LAK on r2SCAN geometries gives an O atom (bonded to 3 In and 1 Zn; 3.62 Å from the defect) at an O vacancy (charge +2; the missing O was bonded to 3 In and 1 Ga; nearest metals In at 2.0 Å, In at 2.4 Å, In at 2.7 Å, Ga at 2.9 Å and In at 3.2 Å) in amorphous In-Ga-Zn-O (In:Ga:Zn = 4:2:3) (remark: such values missed their lab check; a learned potential made the glass) a quadrupole coupling C_Q of ¹⁷O of -1.75 MHz.
DFT-HSE06 predicts that Ru replacing Mo in 2H-molybdenum diselenide [P6_3/mmc, no. 194] has a highest stable charge of 1 e and a lowest stable charge of -1 e.
r2SCAN + transition-state theory with r2SCAN vibrations predicts that Al3Ti (titanium trialuminide) [I4/mmm, no. 139] (stoichiometric composition, Strukturbericht D0_22) (remark: this method missed its lab check on diffusion in compounds; uses lower magnetic states in which it wasn't relaxed; a lower path may exist) has a Arrhenius activation energy at 300 °C of the net-transport (not tracer) diffusivity of Ti (along c) of 5.36 eV, a log10 of the net-transport (not tracer) diffusivity of Ti in cm²/s at 100 °C (along c) of -70.8, a log10 of the net-transport (not tracer) diffusivity of Ti in cm²/s at 300 °C (along c) of -45.6, a log10 of the net-transport (not tracer) diffusivity of Ti in cm²/s at 400 °C (along c) of -38.6, a prefactor of the net-transport (not tracer) diffusivity of Ti (along c) of 30 cm²/s and an activation volume of the net-transport (not tracer) diffusivity of Ti (along c) of 1.25 atomic volumes.
DFT-r2SCAN gives an ordered alloy with yttrium at a site fraction x = 1/6 on the aluminum sublattice of AlN (aluminum nitride) [P6_3mc, no. 186] (wurtzite-type, uncharged Al5YN6 cell in space group P31m, under pure shear stress along [-12-10] on (10-10), remaining stresses relaxed) a strain normal to the plane (at 1.4% shear strain) of 0.0 %, a strain normal to the plane (at 3.5% shear strain) of 0.1 %, a strain normal to the plane (at 7% shear strain) of 0.4 %, a strain normal to the plane (at 10.5% shear strain) of 0.9 %, a strain normal to the plane (at 14% shear strain) of 1.5 % and a strain normal to the plane (at 17.5% shear strain) of 2.2 %.
scalar-relativistic r2SCAN predicts that a pair of neutral O and Mn atoms in vacuum (head-on impact, CM-frame energies, lowest electronic state obtained) (remark: not checked against measurements) has a distance of closest approach (at 1 eV) of 1.240 Å, a distance of closest approach (at 3 eV) of 1.198 Å, a distance of closest approach (at 10 eV) of 1.094 Å, a distance of closest approach (at 30 eV) of 0.927 Å, a distance of closest approach (at 100 eV) of 0.721 Å and a distance of closest approach (at 300 eV) of 0.550 Å.
binary-encounter-Bethe (BEB) theory on Hartree-Fock orbitals with an ωB97M-V threshold gives gaseous Rh(acac)(cod) (name: (acetylacetonato)(1,5-cyclooctadiene)rhodium) (remark: not checked against measurements; Hartree-Fock's electronic state may differ from DFT's) a peak total electron-impact ionization cross section of 38.9 Å² and an electron energy at the peak of the ionization cross section of 78 eV.
a mean-field microkinetic model on optB88-vdW//rev-vdW-DF2 (worse than guessing on published processes) gives thermally activated atomic layer deposition of Ru on Ru(0001) by alternating exposure to Ru(C5H4CH3)2 and then N2H4 (doses: 10 Pa for 2 s then 100 Pa for 10 s, with 5 s purges) (remark: this model missed its lab check; the model has no sink for the precursor's carbon, so any that stays limits growth; no sign that the precursor is stable) a highest temperature of the ALD window (scanned from 50 to 400 °C) of 400 °C.
PBE0-D3(BJ) predicts that the gas-phase reaction ZrCl3(NHiPr) → ZrCl3(NH2) + propene has a magnitude of the transition state's imaginary frequency of 1261 cm-1, a C-H distance in the transition state (breaking bond) of 1.223 Å, a N-C distance in the transition state (breaking bond) of 2.444 Å and a N-H distance in the transition state (forming bond) of 1.651 Å.
B3LYP-D4/C-PCM with no outer waters predicts that aqueous-phase [Au(C5H7O2)(H2O)3]2+ (square planar, singlet, ligand bound by 1 C; ligand, in any protonation state: acetylacetonate) (remark: a structure keeps a stray imaginary mode) has a bond length from Au to the ligand's C of 2.083 Å, a shortest bond length from Au to water of 2.017 Å and a longest bond length from Au to water of 2.172 Å.
RPBE gives N migration by the interstitial mechanism in MnP-type NiSi [Pnma] (path: the lowest for long-range travel along one line) (remark: a rival form or path lies close; not checked against measurements) a lowest principal value of the saddle's elastic dipole less the ground state's orientation average (positive if it expands the crystal) of -6.8 eV, a middle principal value of the saddle's elastic dipole less the ground state's orientation average (positive if it expands the crystal) of 0.9 eV and a highest principal value of the saddle's elastic dipole less the ground state's orientation average (positive if it expands the crystal) of 10.0 eV.
DFT-r2SCAN predicts that an O atom (bonded to 1 In, 1 Ga and 1 Zn; 3.26 Å from the defect) at interstitial H (charge -1; as H on metal; nearest metals Zn at 1.8 Å, Zn at 2.0 Å, Ga at 2.0 Å, Ga at 2.8 Å and Zn at 3.1 Å) in amorphous InGaZnO4 cooled from the melt at 3 K/ps (remark: not checked against measurements; a learned potential made the glass; usually not the lowest form at this charge; without the cell's charged background, about 0.2 eV higher per unit of positive charge; with the core hole its sign may differ) has an initial-state O 1s binding-energy shift (relative to its element's mean in the defect-free film) of 0.05 eV and an initial-state O 1s binding-energy shift (relative to the same atom without the defect) of -0.01 eV.
DFT-HSE06 predicts that O at an interstitial site in zinc-blende indium(III) phosphide [F-43m, no. 216] (charge state q = 0) has a distance from O to P (the nearest P) of 1.57 Å, a distance from O to In (the nearest In) of 2.07 Å, a distance from O to In (the 2nd nearest In) of 2.93 Å, a distance from O to P (the 2nd nearest P) of 3.31 Å and a distance from O to P (the 3rd nearest P) of 3.32 Å.
optB88-vdW//rev-vdW-DF2 gives the reaction SiBr* + H* → HBr* + Si* on Si-terminated C54-TiSi2(111) (remark: the same calculation in rev-vdW-DF2 missed its lab check; only an estimate, as no saddle converged) an activation barrier from the separately adsorbed reactants of 1.49 eV.
B2GP-PLYP-D3(BJ)//ωB97X-D3(BJ) gives the gas-phase dissociative ionization e⁻ + acac → CH3CCHC(O)CH3 + O⁺ + 2 e⁻ (parent molecule: the neutral radical of the acetylacetonato ligand) (remark: not checked against measurements) a thermochemical threshold energy at 0 K of 18.97 eV.
transition-state theory on rev-vdW-DF2//r2SCAN+rVV10 predicts that the reaction Ru(EtCp)2 → Ru(EtCp)* + EtCp* (Ru(EtCp)2 = bis(ethylcyclopentadienyl)ruthenium) at a full inhibitor layer of aniline (bound by aniline → C6H6N* + ½ H2; 2.6 per nm²) on clean Mo(110) surface (1.54 nm² periodic slab, gas held at 10 Pa) (remark: not checked against measurements; from a constrained structure, not a true saddle; its electronic state is in doubt; the final products' energy is unknown; with estimated vibrations) has a log10 of the net rate per site in s⁻¹, ignoring competing reactions (150 °C) of -71.3, a log10 of the net rate per site in s⁻¹, ignoring competing reactions (250 °C) of -57.9 and a log10 of the net rate per site in s⁻¹, ignoring competing reactions (350 °C) of -48.8.
r2SCAN on r2SCAN+rVV10 geometries predicts that 2H-MoTe2 (P63/mmc) with Nb on 12.5% of the Mo sites (1.6×10²¹ cm⁻³) (bulk layered crystal, periodic array of neutral dopants, at the undoped r2SCAN+rVV10 lattice, no spin-orbit coupling) (remark: the same calculation in HSE06 missed its lab check; the sampled k-points may miss some valleys) has an optical effective mass (undoped host with as many holes in jellium) of 1.44 m_e and a unscreened plasma energy (undoped host with as many holes in jellium) of 1.25 eV.
HSE06-D3(BJ)//r2SCAN+rVV10 predicts that the reaction Ga(NMe2)2* + F* + HNMe2(g) → Ga(NMe2)3* + HF(g) at a top Ga atom (originally bonded to 3 F and 2 O) on fluorinated β-Ga2O3 (010) surface with an F coverage of 11.6 nm⁻² (1.37 nm² surface cell) (remark: not checked against measurements; a state may be metastable; the surface is metastable, as it has a lower form) has a reaction energy of the ligand's uptake of 0.54 eV.
PBEsol with a finer k-mesh on r2SCAN+rVV10 geometries gives a tetragonal P4mm PbTiO3(001) ferroelectric capacitor with Al(001) electrodes under short-circuit boundary conditions (17 cation planes thick, ending in TiO2, fcc Al strained to fit the film, abrupt single-domain model) (remark: the same calculation in r2SCAN+rVV10 missed its lab check; sensitive to the k-mesh; carriers spilled into the film in r2SCAN+rVV10, so barriers and fields reflect a pinned band edge, not the interface; includes any change in the interface's bonding) a change in the electron barrier on polarization switching (pointing away from the electrode minus toward it) of 0.29 eV.
HSE06 on r2SCAN+rVV10 geometries predicts that HfO2 in the antipolar Pbca structure, dual-substituted on the cation sublattice with 3.12% Gd and 3.12% Ta (stress-free, Hf30GdTaO64 SQS supercell, one configuration) (remark: not checked against measurements; 4f levels left out) has a calculated band gap (counting any defect levels) of 5.44 eV.
RPBE on r2SCAN+rVV10 geometries gives one Fe atom on free-standing monolayer 1H-MoSe2 with two Se vacancies, one in each face and as close as they can be (remark: the same calculation in r2SCAN+rVV10 missed its lab check) a binding energy (at its deepest site, against the free atom, positive if bound) of 2.92 eV, an energy relative to the free atom (at the transition state for passing through) of -1.41 eV, an energy relative to an adatom on the pristine sheet (at its deepest site) of -1.75 eV and an energy relative to an adatom on the pristine sheet (at the transition state for passing through) of -0.24 eV.
transition-state theory on rev-vdW-DF2//r2SCAN+rVV10 predicts that the reaction Mo(cht)(CO)3 → Mo(cht)(CO)2* + CO (Mo(cht)(CO)3 = tricarbonyl(cycloheptatriene)molybdenum) at a full inhibitor layer of (dimethylamino)trimethylsilane (bound by SiMe3(NMe2) + H* → SiC3H9* + C2H7N; 2.8 per nm²), less one molecule per cell, on amorphous SiO2 with 4.1 OH per nm² (1.45 nm² cell, gas at 10 Pa) (remark: not checked against measurements; from a constrained structure, not a true saddle; one patch of a glass that a learned potential made; the slab has a lower form; with estimated vibrations) has a Arrhenius activation energy of the reaction from the adsorbed state (250 °C) of 2.06 eV, a log10 of the rate constant of the reaction from the adsorbed state in s⁻¹ (250 °C) of -7.1, a log10 of the reverse rate constant in s⁻¹ (250 °C) of 6.8 and a log10 of the reaction probability per collision (250 °C) of -19.5.
a collision-limit estimate on ωB97M(2)//PBE0-D3(BJ) predicts that the gas-phase reaction SiMe2(OMe)2 → SiMe2(OMe) + OMe (remark: not checked against measurements) has a log10 of an upper bound on the high-pressure rate constant in s⁻¹ (200 °C) of -36.5, a log10 of an upper bound on the high-pressure rate constant in s⁻¹ (300 °C) of -26.7 and a log10 of an upper bound on the high-pressure rate constant in s⁻¹ (400 °C) of -19.8.
r2SCAN+rVV10 gives the etch step PF3(g) → F (on 3 Sr and 1 Ti) + PF2 (on 1 O and 2 Sr) (PF3 breaking its P-F bond) on clean tetragonal SrTiO3(001) with SrO as the outermost layer (1.21 nm² surface cell) (remark: the path starts from an adduct; the saddle covers only a later part of the step; the saddle may be that of another motion) a zero-point correction to the activation barrier (from the start of the path) of 0.00 eV.
transition-state theory on optB88-vdW//r2SCAN+rVV10 predicts that tetrakis(dimethylamido)hafnium adsorbed on a full inhibitor layer of butanal (bound by butanal → C4H7O* + ½ H2; 5.6 per nm²), less one molecule per cell, on bare TiN(100) slab (1.78 nm² supercell) (remark: not checked against measurements; with estimated vibrations) has a Arrhenius activation energy of molecular desorption (250 °C) of 0.93 eV, a log10 of the rate constant of molecular desorption in s⁻¹ (150 °C) of 8.0, a log10 of the rate constant of molecular desorption in s⁻¹ (250 °C) of 10.2 and a log10 of the rate constant of molecular desorption in s⁻¹ (350 °C) of 11.6.
DFT (LDA) gives anatase TiO2 with 1 Ti replaced by Sn in a supercell of 8 formula units (film orientation: (101), biaxial strain: 0%, space group: P-42m, axes: ideal anatase cell) (remark: the same calculation in PBEsol on the r2SCAN+rVV10 structure missed its lab check) an optical permittivity along a of 6.40, an optical permittivity along b of 6.40 and an optical permittivity along c of 5.93.
DFT-HSE06 predicts that Fe replacing Hf in baddeleyite-type hafnia (lowest formation energy configuration for each q) (remark: not checked against measurements) has a relaxation volume (charge -2, Fermi level at the valence band top) of 3.0 Å³ and a relaxation volume (charge -2, Fermi level at the conduction band bottom) of 2.9 Å³.
DFT-PBEsol gives the bcc W(110) / 7 atomic planes of hcp Ti(0001) / bcc W(110) junction (listed from the bottom up, matched at 15:14:15 surface cells, strained by up to 1.3%, close-packed rows parallel) (remark: the same calculation in r2SCAN missed its lab check; an idealized interface) a work of adhesion (between the Ti and the upper W) of 5.39 J/m².
DFT-PBEsol predicts that polar orthorhombic (Pca21) ZrO2 with Y on 6.25% of the cation sites and compensating vacancies on 1.56% of the O sites (biaxially strained (-3%) (001) film, single Zr30Y2O63 SQS, coherent polarization reversal through the tetragonal structure) (remark: not checked against measurements) has a switching barrier of 30.9 meV per formula unit, an energy of the reversed state relative to the start, with the dopants left in place of 16.5 meV per formula unit and a spontaneous polarization (half the charge switched along c) of 56.8 μC/cm².
r2SCAN+rVV10 on rescaled rev-vdW-DF2 geometries predicts that subsurface interstitial N under the Pt(111) surface (the most weakly bound atom of an adsorbed layer of 4.2 N atoms/nm² (2 per cell), with the others left on the surface, most stable site 2.15 to 4.3 Å deep) (remark: the same calculation in rev-vdW-DF2 missed its lab check on pure metals; reference state: metastable, as a structure with two adatoms bonded lies lower) has an energy relative to N on the surface of 1.03 eV.
DFT-r2SCAN predicts that Cu substituting for Si at the Σ5 (210)[001] symmetric tilt grain boundary in diamond-cubic Si (most stable site, charge 0, one solute atom per 0.99 nm²) has a shortest Cu-Si distance from the solute of 2.30 Å, a Bader charge of the Cu solute of -0.33 e, a Hirshfeld magnetic moment of the Cu solute of 0.16 μB and a Voronoi volume of the Cu solute of 19.6 Å³.
r2SCAN + Boltzmann transport with a constant relaxation time predicts that AgMgLa [P-62m, no. 189] (r2SCAN-relaxed structure) (remark: this method missed its lab check on Hall coefficients for a constant mean free path) has an ordinary weak-field Hall coefficient at 295 K (negative if electron-like) (field along a) of 1.31 ×10⁻¹⁰ m³/C, an ordinary weak-field Hall coefficient at 295 K (negative if electron-like) (field along c) of 9.33 ×10⁻¹⁰ m³/C and an ordinary weak-field Hall coefficient at 295 K (negative if electron-like) (averaged over directions) of 3.98 ×10⁻¹⁰ m³/C.
LAK on r2SCAN geometries predicts that an O atom (bonded to 2 In and 2 Zn; 3.91 Å from the defect) at interstitial H (charge +1; as a hydroxyl; nearest metals Zn at 2.2 Å, Zn at 2.4 Å, Zn at 2.5 Å, Ga at 2.5 Å and In at 2.7 Å) in amorphous In-Ga-Zn-O (In:Ga:Zn = 1:1:2) (remark: such values missed their lab check; a learned potential made the glass; the sign means little, as η is near 1) has a quadrupole coupling C_Q of ¹⁷O of 1.70 MHz.